DFT results

1. MoBr₂F₂ in Cmmm: rev-vdW-DF2 formation energy -1.4 eV/atom
2. rhombohedral GaF₃: DFT (r2SCAN) formation energy -2.9 eV/atom; vs expt.: formation enthalpy = -278 kcal/mol (single crystal, 298 K)
3. Sr₁₉V₁₂O₄₉ (strontium vanadium oxide) in P3: DFT (r2SCAN) volume 16 Å³/atom
4. perovskite SrSnO₃ in Pnma: DD-r2SCANH with spin-orbit coupling excess of the least direct gap over the band gap by DD-r2SCANH 0.04 eV
5. Na₂LuInO₄ (sodium lutetium indium oxide) in C2/m: r2SCAN+rVV10 density 6.60 g/cm³, energy above competing phases 21 meV/atom, cohesive energy 5.11 eV/atom
6. Li2Si4O9 in R-3: r2SCAN+rVV10 formation energy -2.9 eV/atom
7. Sr₂TiNbO₅S in P4mm: DFT (r2SCAN) density 4.92 g/cm³, energy above competing phases 71 meV/atom, cohesive energy 6.20 eV/atom, states at Fermi level 0.30 per eV per atom
8. Rb2BrCl5 in R-3m: r2SCAN+rVV10 volume 29 Å³/atom
9. BaThSb₂Se₂ in Pm: DFT (PBEsol) formation energy -1.4 eV/atom
10. TaBeB (tantalum beryllium boride) in P6̄m2: DFT (PBEsol) calculated band gap 0.0 eV
11. CrB-type NbB in Cmcm: r2SCAN+rVV10 density 7.58 g/cm³, energy above competing phases -49 meV/atom, cohesive energy 7.40 eV/atom, states at Fermi level 0.23 per eV per atom; vs expt.: density = 7.5 g/cm³ (theoretical (X-ray) density)
12. Sr₄Se₃S in R3̄m: r2SCAN+rVV10 net magnetic moment 0.0 μB/atom